Calculated properties

| Formula | Functional | Remark | Energy change of the surface reaction, each species adsorbed on its own [eV] |
|---|---|---|---|
| decomposition of adsorbed CCHCHCC to adsorbed CCHCHC and adsorbed atomic carbon on the Ru(0001) surface | rev-vdW-DF2 | not checked against measurements | -0.61 |
| dissociation of adsorbed SiHCl2 into adsorbed SiHCl and Cl on Mo(110) | r2SCAN+rVV10//rev-vdW-DF2 | not checked against measurements | -1.22 |